First-principles data

AsOF (space group #14) was studied in r²SCAN+D3(BJ), where its theoretical smallest direct gap equals 4.473 eV.

Within MACE-MPA-0 (machine-learned potential), Ca2Ir3Si (space group R-3m) is found to have a frequency of the lowest Γ-point optical mode (negative values denote imaginary frequencies) of 53.38 cm-1.

Within DFT-r2SCAN, InAlPAs (space group #156) (+1.5% uniaxial strain parallel to [1-100]) is found to have a hole effective mass mh* harmonically averaged over directions of 0.237 m_e, a ΔE vs. the undeformed cell of 1.706 meV/atom and a uniaxial normal stress (compression negative) of 1.523 GPa.

CuAg2Sn4 (space group #12) was studied in PET-OMat-S (machine-learned potential), where its compression modulus equals 57 GPa.